DFT results

corundum (alumina), Y_Al-Cl_O pair, charge +1, atom: Cl with 3 Al at 2.14 to 2.24 Å, 1 Y at 2.54 Å and 6 O at 2.69 to 2.76 Å, part of the defect by PBEsol ΔSCF on r2SCAN geometries (remark: such values missed their lab check, which had only other elements) -> core-level Cl 2p binding-energy shift (relative to Cl on O's site at charge +1) -0.26 eV